DFT results

When Mo3Ru2Ni (space group P-6m2) is calculated with r²SCAN, the lattice constant a is 2.734 Å and the lattice constant c is 13.07 Å.

We ran WC on La4AgAl (space group P4/mmm) and found that its density of states within about 0.2 eV of the Fermi level is 1.212 states/eV per atom.